Computed values

Within r2SCAN, S at a vacancy trap on the Al sublattice of tetragonal niobium trialuminide (I4/mmm, No. 139) (minimum-energy site among the crystallographically distinct Al positions) (remark: not checked against measurements) is found to have a log10 of the vacancy concentration per host atom required to trap 50% of the S at 100 °C of -61.5, a log10 of the vacancy concentration per host atom required to trap 50% of the S at 400 °C of -34.6 and a log10 of the vacancy concentration per host atom required to trap 50% of the S at 800 °C of -22.1.
Within r2SCAN+rVV10 on rescaled r2SCAN geometries, S at a vacancy trap on the Co sublattice of cubic cobalt monosilicide (P2_13, No. 198) (remark: not checked against measurements; the small cell strains the interstitial, raising its energy) is found to have a log10 of the vacancy concentration per host atom required to trap 50% of the S at 100 °C of -45.4, a log10 of the vacancy concentration per host atom required to trap 50% of the S at 400 °C of -25.5 and a log10 of the vacancy concentration per host atom required to trap 50% of the S at 800 °C of -16.2.
Within r2SCAN+rVV10 on rescaled r2SCAN geometries, S trapped at a vacancy in Pt (Fm-3m) (remark: not checked against measurements; run without spin, though r2SCAN would give the crystal moments; the small cell strains the interstitial, raising its energy) is found to have a log10 of the vacancy concentration per host atom required to trap 50% of the S at 100 °C of -30.3, a log10 of the vacancy concentration per host atom required to trap 50% of the S at 400 °C of -17.3 and a log10 of the vacancy concentration per host atom required to trap 50% of the S at 800 °C of -11.3.
S at a vacancy trap on the Ni sublattice of cubic trinickel silicide (Pm-3m, No. 221) was studied in PBEsol on rescaled r2SCAN geometries (remark: not checked against measurements; the small cell strains the interstitial, raising its energy), where its log10 of the vacancy concentration per host atom required to trap 50% of the S at 100 °C equals -50.1, its log10 of the vacancy concentration per host atom required to trap 50% of the S at 400 °C equals -28.2 and its log10 of the vacancy concentration per host atom required to trap 50% of the S at 800 °C equals -18.0.